Calculated properties

Calculations on ZrCuP (space group #189) with SevenNet-l3i5 (machine-learned potential) yield a heat of formation of -0.8 eV atom⁻¹.

With PBE, we obtain for YSc$_2$Ga$_2$N$_5$ (space group #160) (remark: doubtful: it includes the strain energy of another functional's geometry) a heat of formation of -1.3 eV atom⁻¹.

With PBE, we obtain for SnGe$_7$ (space group #38) a heat of formation of 0.0 eV atom⁻¹.

With PBEsol, we obtain for NaAgHgO$_2$ (space group #107) a heat of formation of -0.6 eV atom⁻¹.

With PBEsol, we obtain for CdGa$_2$S$_4$ (cadmium thiogallate) (space group #227) a heat of formation of -0.6 eV atom⁻¹.

With SevenNet-0 (machine-learned potential), we obtain for InAlB$_2$N$_4$ (space group #156) a heat of formation of -0.4 eV atom⁻¹.

Calculations on KLaSi4 (space group Pmmm) with PBE yield a heat of formation of -0.2 eV atom⁻¹.

Calculations on La$_3$YO$_6$ (space group #156) with r2SCAN (remark: doubtful: it includes the strain energy of another functional's geometry) yield a heat of formation of -3.8 eV atom⁻¹.

With SevenNet-0 (machine-learned potential), we obtain for Cs$_2$PNO$_6$ (space group #6) a heat of formation of -1.6 eV atom⁻¹.

As measured, NiO (Fm-3m) has a formation enthalpy of -57.5 kcal/mol (298 K). Calculations on NiO (nickel(II) oxide) (space group #129) with rev-vdW-DF2 yield a heat of formation of -0.6 eV atom⁻¹.

Calculations on LaYO$_3$ (lanthanum yttrium oxide) (space group #164) with PBEsol yield a heat of formation of -3.6 eV atom⁻¹.

With LDA, we obtain for MgCdSSe (space group #156) a heat of formation of -1.0 eV atom⁻¹.

Calculations on Li6CuGa (space group P-6m2) with PBEsol yield a heat of formation of -0.1 eV atom⁻¹.

With PBEsol, we obtain for La2Pd2Pb (space group P4/mbm) a heat of formation of -0.8 eV atom⁻¹.

Calculations on K$_3$CrF$_7$ (space group #127) with revPBE (remark: doubtful: it includes the strain energy of another functional's geometry) yield a heat of formation of -2.8 eV atom⁻¹.

Calculations on HfSn$_3$Se$_8$ (space group #166) with PBE yield a heat of formation of -0.5 eV atom⁻¹.

With BLYP, we obtain for TaNbO$_5$ (space group #6) (remark: doubtful: it includes the strain energy of another functional's geometry) a heat of formation of -2.9 eV atom⁻¹.

With PBEsol, we obtain for RuCoRh (space group #107) a heat of formation of 0.1 eV atom⁻¹.

With r2SCAN, we obtain for PrNi$_2$Sb$_2$ (space group #139) (remark: not the ground state; doubtful: it includes the strain energy of another functional's geometry) a heat of formation of -0.7 eV atom⁻¹.

Calculations on In$_3$P$_2$Sb (space group #156) with MACE-MPA-0 (machine-learned potential) yield a heat of formation of -0.1 eV atom⁻¹.

With LDA, we obtain for Sc3AlIn2N6 (space group P31m) (remark: doubtful: it includes the strain energy of another functional's geometry) a heat of formation of -1.4 eV atom⁻¹.

Calculations on TaWMoP$_3$ (space group #8) with PBE yield a heat of formation of -0.7 eV atom⁻¹.

Calculations on In$_8$P$_3$NAs$_4$ (space group #160) with PBEsol yield a heat of formation of -0.1 eV atom⁻¹.

With PBEsol, we obtain for Li$_4$Mg$_2$SiSn (space group #35) a heat of formation of -0.3 eV atom⁻¹.

Calculations on LuFeGe (space group #62) with PBE yield a heat of formation of -0.5 eV atom⁻¹.

With optB88-vdW, we obtain for B$_5$AlSb$_6$ (space group #156) a heat of formation of 0.4 eV atom⁻¹.

With PBEsol, we obtain for Ga2AlSbAs2 (space group Cm) a heat of formation of -0.3 eV atom⁻¹.

As measured, Ti5Si3 (P63/mcm) has a formation enthalpy of -579 kJ/mol (hexagonal). Calculations on Ti5Si3 (space group P63/mcm) with LDA yield a heat of formation of -0.8 eV atom⁻¹.

With PBE, we obtain for CrNi$_6$Al (space group #123) a heat of formation of -0.2 eV atom⁻¹.

Calculations on TiRu2In (space group P4/mmm) with PET-MAD-S 1.6 (machine-learned potential) yield a heat of formation of -0.5 eV atom⁻¹.

Experimentally, Mg2SiO4 (Fd-3m) has a formation enthalpy of -513.3 kcal/mol (spinel, 298 K). Calculations on ringwoodite (magnesium orthosilicate) with SevenNet-l3i5 (machine-learned potential) yield a heat of formation of -2.7 eV atom⁻¹.

With PBEsol, we obtain for GeSi$_6$C$_7$ (space group #160) a heat of formation of -0.2 eV atom⁻¹.